optB88-vdW//r2SCAN+rVV10 predicts that the reaction O-H* + HfCp(NMe2)3 → O-Hf(C5H5)(NMe2)2* + HNMe2 (HfCp(NMe2)3 = (cyclopentadienyl)tris(dimethylamido)hafnium) at a full inhibitor layer of benzotriazole (bound by benzotriazole + OH* → C6H4N3* + H2O; 2.1 per nm²) on amorphous SiO₂ surface bearing 4.1 OH groups per nm² (1.45 nm² surface unit cell) (remark: not checked against measurements; from a constrained structure, not a true saddle; one patch of a glass that a learned potential made; the slab has a lower form; the top may be a constrained point on the way into the layer) has a TS energy relative to separated reactants of -0.92 eV and a change in transition-state energy due to the inhibitor (inhibited − uninhibited, most favorable site on each) of 0.98 eV.